According to r2SCAN+rVV10, tBuOH adsorbed on bare W(110) (coverage 0.88 per nm², intact) has a shortest bond length between an O atom of the adsorbate and an W atom of the surface of 2.20 Å, a maximum change in C–O bond length upon adsorption of 0.053 Å and a largest Δr(C–C) upon adsorption of -0.012 Å.